Computed values

Task: estimate the PBEsol result for the point defect Mg_Zn⁰ in ordered Mg0.75Zn0.25Pt (space group No. 139) (32 atoms/cell).
Answer: density of states within about 0.4 eV of the Fermi level 0.247 states/eV per atom

Q: What does HSE06 give for RhPd (11-20) (space group No. 156) (6.8 Å thick film) (remark: doubtful)?
A: The density of states within about 0.2 eV of the Fermi level is 0.796 states/eV per atom.